Simulation summary

Na2AgAuF8 (space group Fmmm) by DFT-LDA (remark: doubtful: it includes the strain energy of another functional's geometry) -> enthalpy of mixing ΔH_mix from the I4/mcm end members NaAgF4 and NaAuF4 1.194 meV atom⁻¹
Cs1 H1 Na1 P1 (space group P3m1, No. 156) by PBEsol on HSE06 bands + spin-orbit coupling -> isotropically averaged electron mobility μ_e at 300 K 61.54 cm2/V·s, ab-plane electron mobility μ_e at T = 300 K 73.07 cm2/V·s, electron mobility along the c axis at 300 K 38.48 cm2/V·s
Bi1 In1 (space group F-43m, No. 216) by r²SCAN -> lattice parameter a 6.754 angstrom, mass per unit volume 6.979 g/cm3, ⟨d_NN⟩ 2.925 angstrom, avg. distance from Bi to its 4 NNs 2.925 angstrom
Sr5TeS3Se (space group Cm) by GGA-PBEsol -> enthalpy of formation -2.06 eV/atom
Al1 Au1 Ti1 (space group P-62m, No. 189) by MACE-MPA-0 (machine-learned potential) (remark: without LO-TO splitting) -> ω_max(Γ) 288 cm-1
α-O (space group C2/m), at 1.5 GPa by rVV10 -> minimum optical phonon frequency ω_min at the Γ point (imaginary modes negative) 31.38 cm-1
Ni5 Ta1 (space group F-43m, No. 216), +1.2% uniaxial strain along [111] by r²SCAN+rVV10 -> calculated band gap E_g 0.00 eV
LiPr2Se3H (space group Immm) by r²SCAN -> calculated band gap E_g 0.00 eV